Simulation summary

| formula | space group | method | result |
|---|---|---|---|
| La3Rh4Ga4 | I-43m | DFT (r2SCAN) | ⟨V_Bader⟩(La) 23.4 Å3; ⟨V_Bader⟩(Rh) 21.1 Å3; ⟨V_Bader⟩(Ga) 18.3 Å3 |
| La3U2O10 | P1 | r2SCAN+U | ⟨V_Bader⟩(La) 17.6 Å3; ⟨V_Bader⟩(U) 14.5 Å3; ⟨V_Bader⟩(O) 13.1 Å3 |
| CrUOSe2 | C2/m | DFT (r2SCAN) | ⟨V_Bader⟩(Cr) 10.5 Å3; ⟨V_Bader⟩(U) 19.2 Å3; ⟨V_Bader⟩(O) 11.8 Å3; ⟨V_Bader⟩(Se) 25.3 Å3 |
| Fr₂Cd₂S₃ | C2/m | r2SCAN+rVV10 | ⟨V_Bader⟩(Fr) 42.1 Å3; ⟨V_Bader⟩(Cd) 20.2 Å3; ⟨V_Bader⟩(S) 32.4 Å3 |
| L12 YPd₃ | Pm3̄m | DFT (r2SCAN) | ⟨V_Bader⟩(Y) 13.2 Å3; ⟨V_Bader⟩(Pd) 18.5 Å3 |
| Li₂MnV(PO₄)₂F₂ | P1̄ | r2SCAN+U | ⟨V_Bader⟩(Li) 3.2 Å3; ⟨V_Bader⟩(Mn) 7.8 Å3; ⟨V_Bader⟩(V) 7.7 Å3; ⟨V_Bader⟩(P) 2.8 Å3; ⟨V_Bader⟩(O) 15.0 Å3; ⟨V_Bader⟩(F) 13.3 Å3 |
| Zr₂Fe₁₂As₇ | Pm | DFT (r2SCAN) | ⟨V_Bader⟩(Zr) 14.2 Å3; ⟨V_Bader⟩(Fe) 11.7 Å3; ⟨V_Bader⟩(As) 18.6 Å3 |
| Fr₂KMo₃F₁₂ | R3̄m | r2SCAN+U | ⟨V_Bader⟩(Fr) 44.0 Å3; ⟨V_Bader⟩(K) 19.9 Å3; ⟨V_Bader⟩(Mo) 13.0 Å3; ⟨V_Bader⟩(F) 16.5 Å3 |
| Mg₂Ir₃PdSi₄ | P4̄m2 | DFT (r2SCAN) | ⟨V_Bader⟩(Mg) 6.3 Å3; ⟨V_Bader⟩(Pd) 18.1 Å3; ⟨V_Bader⟩(Ir) 27.5 Å3; ⟨V_Bader⟩(Si) 11.1 Å3 |
| Y4PtAu3 | Pmm2 | DFT (r2SCAN) | ⟨V_Bader⟩(Y) 15.8 Å3; ⟨V_Bader⟩(Pt) 30.9 Å3; ⟨V_Bader⟩(Au) 31.0 Å3 |
| BaSe2S | Cc | r2SCAN+rVV10 | ⟨V_Bader⟩(Ba) 29.1 Å3; ⟨V_Bader⟩(Se) 34.4 Å3; ⟨V_Bader⟩(S) 30.1 Å3 |
| SrIn₂SnCl₆ | R3 | r2SCAN+rVV10 | ⟨V_Bader⟩(Sr) 19.4 Å3; ⟨V_Bader⟩(In) 30.9 Å3; ⟨V_Bader⟩(Sn) 23.9 Å3; ⟨V_Bader⟩(Cl) 31.1 Å3 |
| Ti₂Co₃In | P3̄m1 | DFT (r2SCAN) | ⟨V_Bader⟩(Ti) 9.9 Å3; ⟨V_Bader⟩(Co) 15.3 Å3; ⟨V_Bader⟩(In) 16.4 Å3 |
| MnCr₂VTe₆ | R3 | r2SCAN+rVV10 | ⟨V_Bader⟩(Mn) 12.9 Å3; ⟨V_Bader⟩(Cr) 12.5 Å3; ⟨V_Bader⟩(V) 12.3 Å3; ⟨V_Bader⟩(Te) 34.0 Å3 |
| La₄PtIn | F4̄3m | DFT (r2SCAN) | ⟨V_Bader⟩(La) 29.5 Å3; ⟨V_Bader⟩(Pt) 33.7 Å3; ⟨V_Bader⟩(In) 35.5 Å3 |
| Ag₄AsSe₅ | I4 | DFT (r2SCAN) | ⟨V_Bader⟩(Ag) 18.2 Å3; ⟨V_Bader⟩(As) 17.4 Å3; ⟨V_Bader⟩(Se) 23.8 Å3 |
| Mg₄Al₃ | P6₃/m | DFT (r2SCAN) | ⟨V_Bader⟩(Mg) 8.3 Å3; ⟨V_Bader⟩(Al) 34.2 Å3 |
| Y₃Pd | Pnma | DFT (r2SCAN) | ⟨V_Bader⟩(Y) 24.8 Å3; ⟨V_Bader⟩(Pd) 38.7 Å3 |
| Ra₂CrNbO₆ | Fm3̄m | r2SCAN+U | ⟨V_Bader⟩(Ra) 22.8 Å3; ⟨V_Bader⟩(Cr) 8.2 Å3; ⟨V_Bader⟩(Nb) 9.0 Å3; ⟨V_Bader⟩(O) 12.3 Å3 |
| AuGaSn | P1̄ | DFT (r2SCAN) | ⟨V_Bader⟩(Au) 24.2 Å3; ⟨V_Bader⟩(Ga) 17.8 Å3; ⟨V_Bader⟩(Sn) 23.1 Å3 |
| La₅Zn₂Ga | I4/mcm | DFT (r2SCAN) | ⟨V_Bader⟩(La) 29.2 Å3; ⟨V_Bader⟩(Zn) 28.3 Å3; ⟨V_Bader⟩(Ga) 35.1 Å3 |
| MgRhGe | Pnma | DFT (r2SCAN) | ⟨V_Bader⟩(Mg) 6.0 Å3; ⟨V_Bader⟩(Rh) 22.8 Å3; ⟨V_Bader⟩(Ge) 20.0 Å3 |
| Y6GaSe2S3 | C2/m | DFT (r2SCAN) | ⟨V_Bader⟩(Y) 15.9 Å3; ⟨V_Bader⟩(Ga) 33.0 Å3; ⟨V_Bader⟩(Se) 31.2 Å3; ⟨V_Bader⟩(S) 28.2 Å3 |
| Y₃CoC₄ | Immm | DFT (r2SCAN) | ⟨V_Bader⟩(Y) 14.0 Å3; ⟨V_Bader⟩(Co) 15.0 Å3; ⟨V_Bader⟩(C) 13.4 Å3 |